Computed values

When K incorporated on the Ga sublattice (K$_\text{Ga}$) in cubic Ga$_{3}$AlP$_{4}$ [P-43m, cubic] (ordered phase of the alloy) is calculated with hybrid DFT (HSE06), the minimum K–P interatomic distance in charge state -2 is 2.82 Å and the displacement of K from the lattice site in charge state -2 is 0.66 Å.